Calculated properties

ωB97X-D3(BJ) predicts that gaseous BEt2Cl⁺ (doublet, cation of: chlorodiethylborane) has a ZPVE of 3.636 eV.

ωB97X-D3(BJ) predicts that gaseous GaHI (name: hydridoiodogallium) has a ZPVE of 0.160 eV.

ωB97X-D3(BJ) gives gaseous SiF(OMe)2⁺ (singlet, cation of: fluorodimethoxosilicon) a ZPVE of 2.454 eV.

ωB97X-D3(BJ) gives gaseous Ge(NMe2)4⁺ (doublet, cation of: tetrakis(dimethylamino)germane) a ZPVE of 9.014 eV.